formula & functional & remark & energy of the defect at the boundary minus that of the same defect in bulk IrAl [eV] \\
\hline
diffusion of the Al vacancy along the Σ5 (310)[001] symmetric tilt grain boundary in CsCl-type IrAl & RPBE & not checked against measurements & 0.37 \\